Within HSE06, Cd_Zn in a sheet of zinc molybdate (sublattice concentration 1/6) (remark: doubtful) is found to have an electron affinity (EA) of 4.19 eV.

Within r2SCAN, a hafnium germanate(001) slab (P21212) (11.0-Å-thick slab) is found to have an electron affinity (EA) of 1.97 eV.

Within r2SCAN, a CaSnF6(001) slab (Fm-3m) (8.4-Å-thick slab) is found to have an electron affinity (EA) of 3.78 eV.

Within HSE06, a CdZn4SeTe4(100) slab (Imm2) (8.6-Å-thick slab) is found to have an electron affinity (EA) of 3.32 eV.

A two-dimensional structure of NiC4N2H8O4 (C2/m) (2-layer-thick film) was studied in HSE06, where its electron affinity (EA) equals 2.63 eV.

an AgTlO2(11-20) slab (R-3m) (8.6-Å-thick slab) was studied in PBEsol, where its electron affinity (EA) equals 5.23 eV.

a silver antimony telluride(010) slab (C2/m) (4.3-Å-thick slab) was studied in PBEsol, where its electron affinity (EA) equals 3.63 eV.

Within PBEsol+D3(BJ), a two-dimensional structure of InGeTe3 is found to have an electron affinity (EA) of 4.26 eV.

The (100) surface of In5GaSb6 (C2) (13.7 Å film) was studied in PBEsol+D3(BJ), where its electron affinity (EA) equals 3.92 eV.

an AcZnPO(100) slab (P4/nmm) (14.3-Å-thick slab) was studied in HSE06, where its electron affinity (EA) equals 2.36 eV.

The (100) surface of MgZnO2 (Pna21) (8.5 Å film) was studied in PBEsol+D3, where its electron affinity (EA) equals 3.38 eV.

Within HSE06, a CdHgS2(100) slab (Pna21) (7.2-Å-thick slab) is found to have an electron affinity (EA) of 4.28 eV.